Calculated properties

HSE predicts that Nb3In (space group Pm-3n) (r2SCAN structure) (remark: the lattice has imaginary phonons at 295 K in one or more functionals) has a ρ₀λ product (constant mean free path approximation) of 9.03 ×10⁻¹⁶ Ω m². GGA-PBEsol predicts that costibite CoSbS (space group Pmn21) (r2SCAN structure, axes a < b < c) (remark: it has a gap, or nearly one, in some functional, so may be no metal) has a ρ₀λ product along a (constant mean free path approximation) of 73.0 ×10⁻¹⁶ Ω m², a product of bulk resistivity and electron mean free path for current along b, with constant mean free path of 129 ×10⁻¹⁶ Ω m², a ρ₀λ product along c (constant mean free path approximation) of 85.2 ×10⁻¹⁶ Ω m² and a resistivity × mean free path (constant MFP, based on direction-averaged conductivity) of 90.5 ×10⁻¹⁶ Ω m².